Crystal & Space group & Functional & Result \\
\hline
BaPtTaO$_{6}$ & P312 & DFT (r2SCAN) & Pt magnetic moment 0.32 μ_B \\
Rb$_{2}$CaThS$_{4}$ & P2/m & r2SCAN+rVV10 shifted to the HSE06 gap & static refractive index n(0) 2.10; high-frequency relative permittivity 4.40; refractive index at a wavelength of 589 nm 2.19; Δn (long-wavelength limit) 0.090; birefringence at 589 nm 0.110; Abbe number (ν$_{d}$) 16 \\
cubic RbNiF3 & Pm-3m & r2SCAN+U & rubidium electric field gradient (V$_{zz}$) 0.00 ×10²¹ V/m²; nickel electric field gradient (V$_{zz}$) 0.00 ×10²¹ V/m²; fluorine electric field gradient (V$_{zz}$) 11.5 ×10²¹ V/m²; asymmetry parameter η of the F EFG tensor 0.00 \\
leonardsenite (MgAlF$_{5}$·2H$_{2}$O) & - & hybrid DFT (HSE06) & calculated E$_{g}$ (direct) 8.35 eV; calculated band gap in the presence of spin-orbit coupling 8.23 eV \\